DFT results

underdense amorphous InGaZnO$_4$ of density 5.24 g/cm³, O atom (bonded to 2 In and 2 Zn; to 2 In and 1 Zn without the defect; 3.17 Å from the defect) at interstitial H (charge +1; as a hydroxyl; nearest metals In at 2.6 Å, Zn at 2.7 Å, Zn at 2.7 Å, Zn at 2.7 Å and Ga at 3.3 Å) / HSE06 on r2SCAN geometries (remark: such values missed their lab check; a learned potential made the glass) / quadrupole coupling C_Q of ¹⁷O -2.85 MHz